crystal  symmetry  system  method  remark  result
Sn4SSeTe2  R3m  -  BLYP  -  V/N 34 Å³ per atom
Zn4VTi  P4/mmm  -  r2SCAN+SOC  -  density of states within about 0.2 eV of the Fermi energy 0.567 states/eV per atom
Ga2TeSSe  Cc  -  SCAN0  -  computed energy gap 3.3 eV
Bi2STeCl2  P3m1  +2% strain along [0001], no Poisson relaxation  PET-MAD-S 1.6+D3(BJ) (machine-learned potential)  -  lowest optical phonon frequency at Γ (imaginary shown as negative) 19.68 cm^-1
Zn2SrF6  P-31m  uniaxial [1-100] strain of +1%  DD-RSH-CAM  -  computed energy gap 11.7 eV
AgEuSeF  P4/nmm  uniaxial [110] strain of +1%  PBEsol+U  -  net magnetization 1.8 μB/atom
Ti3N4  R-3m  -  HISS  -  computed minimum vertical band gap 0.971 eV
MoNbW8  P-1  -1.5% equibiaxial strain in (001)  r2SCAN  -  V/N 16 Å³ per atom
Mg4RbP2As  P4/mmm  -  r2SCAN+D3(BJ)  -  V/N 24 Å³ per atom
Ti3Sc2N4  P-3m1  -  HSE06  -  computed energy gap 0.0 eV
PtSnTiS6  P3m1  [1-100]–[11-20] shear strain: +5.4%  CAM-B3LYP  -  computed minimum vertical band gap 3.641 eV
InScY2N4  P4/mmm  -  r2SCAN  -  lowest optical phonon frequency at Γ (imaginary shown as negative) -133.0 cm^-1
TlCs4I3Cl2  P1  -  PET-OMat-S (machine-learned potential)  -  bulk modulus B0 9 GPa
PbSn2Si  R3m  -  TM  doubtful: the cell isn't fully relaxed  V/N 32 Å³ per atom
Hg2CuBSe4  I-4  -  MACE-MPA-0 (machine-learned potential)  -  lowest optical phonon frequency at Γ (imaginary shown as negative) 30.93 cm^-1
SrPb2S3  P-3m1  -  PBEsol  doubtful  mean high-frequency relative permittivity 9.428; direction-averaged n(0) 3.071